β-Ga2O3 (C2/m) with Mn on 8.33% of the Ga sites (3.2×10²¹ cm⁻³), periodic array of neutral dopants, site beside 6 O, at the undoped r2SCAN lattice, site symmetry m, no spin-orbit coupling by DFT (r2SCAN) (remark: not checked against measurements; another form is close in energy, and other methods may prefer it) => proportion of the CBM wavefunction residing on Mn 1.9 %, CBM spin splitting (minority − majority) 0.035 eV